At the r²SCAN+U level, trigonal Ni2MgRb3F9 (P-3m1, no. 164) shows a conduction-band effective mass of 10.00 m_e.